DFT results

- Ca3Pd12Ag (space group Im-3m), interstitial B: r²SCAN binding energy of one added B atom 2.19 eV, volume that one added B atom takes up 7.1 Å³, change of the cell's net moment with one B atom added 0.00 μB